Crystal, Symmetry, Case, Method, Remark, Result
Ba5Pd2Sn, Fmmm, "Cu substituting for Pd, 1 in 8", DFT-HSE06, -, calculated gap between filled and empty levels 0.000 eV
ilmenite-type calcium metastannate, -, "substitutional Ag on the Ca site, 1/8 substitution", r²SCAN50, -, calculated gap between filled and empty levels 4.640 eV; net spin moment of the cell 1 μB; largest spin moment on one atom 0.667 μB
In2Ga3PAs4, Cm, "substitutional Cd on the In site (next to 3 As and 1 P), 1/6 substitution", DFT-PBEsol, -, calculated gap between filled and empty levels 0.000 eV
Pb8S3Se4Te, P4/mmm, "substitutional Cl on the Se site (site 2 of 2), 1/8 substitution", DFT-r2SCAN, -, calculated gap between filled and empty levels 0.000 eV
pyrite-type GeN2, Pa-3, "Nb substituting for Ge, 1 in 16", DFT-HSE06, -, calculated gap between filled and empty levels 1.688 eV; net spin moment of the cell 1 μB; largest spin moment on one atom 0.559 μB
scandium orthoaluminate perovskite, Pnma, "substitutional Er on the Sc site, 1/8 substitution", DFT-HSE06, -, calculated gap between filled and empty levels 6.566 eV; net spin moment of the cell 3 μB; largest spin moment on one atom 2.958 μB
GeSb2Te4, R3m, "Pd substituting for Ge, 1 in 7", DFT-r2SCAN, "doubtful: the moment doesn't fit the electron count, so bands are partly filled on this k-mesh", calculated gap between filled and empty levels 0.000 eV
In8P3As2Sb3, Cm, "neutral In monovacancy (site 3 of 8), 48 atoms/cell", DFT-HSE06, -, calculated gap between filled and empty levels 0.000 eV; largest spin moment on one atom 0.130 μB